Calculated properties

Fe$_{3}$CrAs$_{3}$ in Cmcm / r²SCAN+rVV10 (remark: the magnetic order is undecided) / highest magnetic moment on any atom 2.96 Bohr magnetons / net magnetization 1.22 T / magnitude of the spin polarisation P at the Fermi energy 4 % / ferromagnetic stabilization energy relative to the lowest competing magnetic order 3 meV per magnetic atom